Calculated properties

tetragonal HfZrO4 (hafnium zirconium oxide) (space group I4_1md), (100) surface plane, top layer O, then HfZrO2, from the bulk band edges; HSE06; ionisation energy 8.42 eV
scheelite-type CaMoO4 (space group I4_1/a), (101) surface plane, top layer CaO, then O, from the bulk band edges; r2SCAN; ionisation energy 6.36 eV
tetragonal CO2 (space group P4_2/mnm), (101) surface plane, top layer O, then C, from the bulk band edges; HSE06; ionisation energy 9.83 eV
monoclinic Bi3In5S12 (bismuth indium sulfide) (space group C2/m), (20-1) surface plane, top layer half a plane of In, then 2 S, from the bulk band edges; HSE06; ionisation energy 7.13 eV
MnSiF6 (space group R-3), (10-14) surface, ending in F over F and MnSiF2, from the bulk band edges; HSE06; ionisation energy 9.31 eV
monoclinic BaSrTiSe4 (barium strontium titanium selenide) (space group P2_1/m), (001) surface plane, top layer Ba, then Se, from the bulk band edges; HSE06; ionisation energy 4.23 eV
Bi2SeS2 (space group Immm), (010) surface, ending in Bi2SeS2 over Bi2SeS2, from the bulk band edges; HSE06; ionisation energy 5.39 eV
hexagonal BaSi4O9 (space group P-6c2), (11-22) surface plane, top layer O, then 2 O, SiO, O, O and Si, from the bulk band edges; HSE06; ionisation energy 8.52 eV
tetragonal CaPdF4 (calcium palladium fluoride) (space group I4/mcm), (001) surface plane, top layer half a plane of Pd, then 2 F, from the bulk band edges; r2SCAN; ionisation energy 6.95 eV
monoclinic SrV2O6 (strontium vanadium oxide) (space group C2/c), (100) surface plane, top layer half a plane of O, then O, V, half a plane of O and Sr, from the bulk band edges; r2SCAN; ionisation energy 8.80 eV
cubic Ba2AlSbO6 (space group Fm-3m), (111) surface plane, top layer half a plane of Al, then BaO3, from the bulk band edges; HSE06; ionisation energy 5.22 eV
K2NiF4-type Ca2SiO4, (001) surface plane, top layer O, then Ca, from the bulk band edges; HSE06; ionisation energy 4.75 eV
57R-SiC, (10-14) surface plane, top layer Si (out of Si4C4), then C (out of SiC), Si (out of SiC), half a plane of Si4C4, 2 C (out of SiC2), 2 Si, C, Si, half a plane of C, SiC (out of Si2C) and Si, from the bulk band edges; r2SCAN; ionisation energy 5.83 eV; vs measured: SiC (phase not stated): ionisation energy = 6.46 eV (p-type; sum of electron affinity and band gap)
LiCaUF8 (space group I-4), (101) surface, ending in F over Li, from the bulk band edges; HSE06; ionisation energy 9.37 eV
MgGa2V3O8 (space group C2/m), (110) surface, ending in Ga over 3 O, from the bulk band edges; r2SCAN; ionisation energy 4.64 eV
mcbirneyite (Cu3V2O8), (011) surface plane, top layer Cu, then O, from the bulk band edges; r2SCAN; ionisation energy 6.67 eV